| formula | space group | system | expt. | theory | result |
|---|---|---|---|---|---|
| CuNbW2S6 | C2 | - | - | PBE | density 5.89 g/cm³; energy above competing phases 41 meV/atom; cohesive energy 5.36 eV/atom |
| orthorhombic TaWSe₄ | Pmma, orthorhombic | - | W0.50Ta0.50Se2 (alloy, CdCl2 type, R-3m): density = 8.999 g/cm³ (powder, X-ray density) | r²SCAN+rVV10 | density 8.79 g/cm³; energy above competing phases 16 meV/atom; cohesive energy 5.35 eV/atom; states at Fermi level 0.39 per eV per atom |
| BaCeN2 | P63/mmc | - | - | PBE | density 6.81 g/cm³; energy above competing phases -71 meV/atom; cohesive energy 5.25 eV/atom |
| tetragonal Bi₂ScO₄Cl | P4/mmm, tetragonal | - | - | r²SCAN+rVV10 | density 7.53 g/cm³; energy above competing phases 8 meV/atom; cohesive energy 4.96 eV/atom |
| tetragonal BaCuF₄ | I4/mcm, tetragonal | - | - | r²SCAN+rVV10 | density 4.76 g/cm³; energy above competing phases 37 meV/atom; cohesive energy 4.69 eV/atom |
| KAlS2 | C2 | no spin | - | PBE | density 2.07 g/cm³; cohesive energy 3.84 eV/atom |
| tetragonal Zr₂CuGa₈ | P4/mmm, tetragonal | - | - | r²SCAN | density 7.22 g/cm³; energy above competing phases 66 meV/atom; cohesive energy 3.79 eV/atom; states at Fermi level 0.31 per eV per atom |
| TmPd2In | Fm-3m | - | - | r²SCAN | density 11.05 g/cm³; energy above competing phases -35 meV/atom; states at Fermi level 0.44 per eV per atom |